Within HSE06, rhodochrosite (manganous carbonate) in R-3c is found to have a formation energy per atom of -1.75 eV per atom. Experiment gives it a formation enthalpy of -894.1 kJ/mol (298 K). Within r2SCAN+rVV10, monoclinic indium aluminum arsenide InAl$_2$As$_3$ in #9 is found to have a formation energy per atom of -0.52 eV per atom. TbBi2O4Br in P4/mmm was studied in r2SCAN, where its formation energy per atom equals -2.18 eV per atom. tetragonal titanium tin oxide TiSn$_2$O$_6$ in #136 was studied in r2SCAN, where its formation energy per atom equals -2.33 eV per atom.